First-principles data

Q: What does DFT (PBE) give for CrVPt2Cd2 (Cm)?
A: The average V-site bond length (10 nearest neighbors) is 2.943 Å.

Q: What does LAK give for rhombohedral Si5Ge4Sn (R3m) (under 1 GPa pressure) (remark: doubtful: the gap is so narrow that the bands may be crossed or inverted)?
A: The theoretical energy band gap is 0.13 eV.

Q: What does DFT (PBEsol) give for GaAl4Sb5 (Imm2) (+1.5% biaxial strain in the (100) plane)?
A: The strain-induced change in total energy is 4.354 meV/atom and the mean biaxial stress (tension positive) is 1.591 GPa.

Task: estimate the DFT (LDA) result for rhombohedral GaInSSe (R3m) (+3% strain along the [11-20] axis, no transverse cell relaxation).
Answer: theoretical energy band gap 0.40 eV

Q: What does PET-MAD-S 1.6 (machine-learned potential) give for hexagonal AlLuSc2O6 (P-6m2) (under 3 GPa pressure)?
A: The volume is 11.7 A^3/atom.

Task: estimate the DFT (r2SCAN) result for 2H delafossite AlCuO2 (under biaxial strain of -3.6% in the (0001) plane).
Answer: frequency of the lowest Γ-point optical mode (negative values denote imaginary frequencies) 77.77 1/cm

Q: What does PBEsol+U give for monoclinic MoTiMn2O7 (Cm) (same cell size and shape as Mn2GeMoO7)?
A: The highest spin magnetic moment among all atomic sites is 4.520 Bohr magnetons.

Q: What does DFT (r2SCAN) give for rhombohedral SnCdO3 (R32) (remark: without LO-TO splitting)?
A: The highest phonon wavenumber at q = 0 (without LO–TO splitting) is 641 1/cm.

When BaZrO3 (Pm-3m) is measured, the band gap is 5.3 eV (cubic perovskite).
Task: estimate the HSE06@PBE result for cubic BaZrO3 (Pm-3m) (started as Pm-3m).
Answer: theoretical energy band gap 5.05 eV

Task: estimate the DFT (PBEsol) result for tetragonal MnSrSi2 (I4/mmm) (under 4 GPa pressure).
Answer: near-Fermi-level density of states (DOS, window half-width ≈ 0.2 eV) 0.667 states/eV per atom, near-EF spin polarization -30.06 % and highest spin magnetic moment among all atomic sites 1.996 Bohr magnetons

Task: estimate the DFT (PBEsol) result for tetragonal TiZrPb2O6 (I4mm) (under biaxial strain of -1.6% in the (001) plane) (remark: doubtful).
Answer: average electron effective mass 0.84 mₑ

Q: What does PET-MAD-S 1.6 (machine-learned potential) give for trigonal AlGa2In3As6 (P3m1)?
A: The E_f is -0.40 eV atom⁻¹.